Simulation summary

formula & space group & case & method & remark & energy of formation [eV] \\
\hline
PtNi$_6$Ge & P$\bar{6}$m2, no. 187 & neutral N interstitial defect, 24-atom cell, from the pure elements & PET-OMat-S (machine-learned potential) & - & 0.30 \\
MgCu$_5$ & F$\bar{4}$3m, no. 216 & neutral Mg on the Cu site (6-fold site), 48-atom cell, Cu-rich & GGA-PBEsol & - & 0.42 \\
MoFeNi14 & P4/mmm & neutral Ni vacancy (site 5 of 5), 32-atom cell, from the pure elements & GGA-PBEsol & - & 1.84 \\
Zr$_3$Nb$_2$MoN$_6$ & P$\bar{6}$m2, no. 187 & neutral Mo on the Zr site (site 2 of 2), 48-atom cell, from the pure elements & r²SCAN+SOC & doubtful: it includes the strain energy of another functional's geometry & 2.29 \\
GeSi2 & Pmna & neutral Ge interstitial, 24-atom cell, Si-rich & r²SCAN & - & 4.20 \\
ordered Ga$_{0.5}$Al$_{0.5}$P$_{0.75}$As$_{0.25}$ & Pm, no. 6 & neutral Ga on the Al site (next to 2 As and 2 P), 32-atom cell, from the pure elements & r²SCAN+D3(BJ)-ATM & - & 0.37 \\
RbMg$_4$P$_2$As & P4/mmm, no. 123 & neutral Mg-site vacancy, 32-atom cell, from the pure elements & PET-OMat-S (machine-learned potential) & - & 2.70 \\
AuCu2Sn3 & P-3m1 & neutral Sn vacancy (site 1 of 3), 36-atom cell, from the pure elements & optB88-vdW & doubtful: it includes the strain energy of another functional's geometry & 1.55 \\